Simulation summary

* MgCu₂SiTe₃S (Pc, no. 7): PBEsol+D3(BJ) volume 23.8 Å³ per atom
* Ti₂MoAl₃ (Cmmm, no. 65): LAK (remark: doubtful: it includes the strain energy of another functional's geometry) formation energy -0.39 eV per atom
* Co₅PtCu (I4mm, no. 107), with the lattice vectors of Co₅NiCu: DFT (r2SCAN) density of states within about 0.2 eV of the Fermi level 0.743 states/eV per atom, spin polarisation near the Fermi level -62.83 %, largest spin moment on one atom 1.965 μB
* MnCo₂Ni₉ (P4/mmm, no. 123), pressure: 4 GPa: r2SCAN+rVV10 spin polarisation near the Fermi level -70.70 %, largest spin moment on one atom 3.621 μB
* Y₂Fe₂O₅ (P4₂/m, no. 84): DFT (PBEsol) density of states within about 0.4 eV of the Fermi level 0.381 states/eV per atom, spin polarisation near the Fermi level -95.97 %, shear modulus (Hill average) 68.37 GPa, Young's modulus (Hill average) 180.9 GPa, elastic constant C11 272.0 GPa, elastic constant C12 120.2 GPa
* Co6PdGe4 (P3m1): HSE12 density of states within about 0.4 eV of the Fermi level 0.262 states/eV per atom, spin polarisation near the Fermi level -13.47 %, largest spin moment on one atom 2.137 μB
* Cs₂Ca₂H₂Cl₃F (Fmmm, no. 69): hybrid DFT (HSE06) lattice constant a 9.227 Å, lattice constant b 10.11 Å, lattice constant c 11.06 Å, density 3.047 g/cm³, mean distance to the nearest neighbour 2.665 Å
* GaSCl (R3m): r2SCAN+D3(BJ) shear modulus (Hill average) 16.71 GPa, Young's modulus (Hill average) 42.37 GPa, elastic constant C11 97.37 GPa, elastic constant C12 28.16 GPa, elastic constant C13 7.48 GPa